DFT results

Sc5Bi [Cmmm] / SevenNet-0 (machine-learned potential) / mean atomic volume 24.3 A^3/atom
cubic Cr3Al [#223], tin substituting for aluminum, sublattice concentration 1/8 / r2SCAN+rVV10 / DOS within ~0.4 eV of EF 0.674 states/eV per atom
Sc4Ru2ZnGa [R-3m] / rev-vdW-DF2 / DOS within ~0.2 eV of EF 0.574 states/eV per atom
cubic Mo3Al2C [#213], tungsten substituting for molybdenum, sublattice concentration 1/12 / DFT-r2SCAN / substitution energy E_sub 0.29 eV
monoclinic Ag2GaS3 (010) [#9], slab thickness = 6.0 Å / r2SCAN+D4 / work function 6.35 eV
1T-silicon ditelluride, bromine substituting for tellurium, sublattice concentration 1/18 / DFT (LDA) (remark: doubtful: it includes the strain energy of another functional's geometry) / substitution energy E_sub -1.48 eV
In5GaSb6 [P1], neutral Sb vacancy (site 3 of 3), 36-atom cell, from the pure elements / DFT-PBEsol (remark: doubtful) / formation energy 2.19 eV
monoclinic Zr2TiN2 (010) [#12], slab thickness = 9.2 Å / DFT-HSE06 / computed bandgap energy 0.00 eV
orthorhombic AgCu5 (010) [#65], slab thickness = 16.4 Å / DFT-PBEsol / E_surf 1.93 J m-2
tetragonal ordered CaIn0.5Ga0.5P [#99] / DFT-PBEsol / DOS within ~0.4 eV of EF 0.297 states/eV per atom
pyrite-type ZnSe2 [Pa-3] / DFT-PBEsol (remark: doubtful) / ε∞ (isotropic average) 13.82 / long-wavelength refractive index n∞ averaged over polarisation directions 3.718
cubic CaMgAl4 [#216] / DFT-HSE06 / DOS within ~0.4 eV of EF 0.404 states/eV per atom
tetragonal ScZrP2 [#123] / DFT-r2SCAN / a-axis lattice constant 3.749 Å / unit cell dimension c 5.292 Å
tetragonal TiNbZn2 [#123], neutral niobium monovacancy, 32-atom host supercell, chemical potentials taken from the elemental phases / DFT (LDA) (remark: doubtful: it includes the strain energy of another functional's geometry) / formation energy 2.74 eV
monoclinic ordered In0.5Ga0.5P0.25As0.75 [#5] / DFT-HSE06 / computed largest eigenvalue gap in the neighborhood of the Fermi level 1.044 eV / computed energy gap between occupied and unoccupied states 1.044 eV
monoclinic PdTeSe [#11] / DFT-PBEsol / enthalpy of formation -0.34 eV atom⁻¹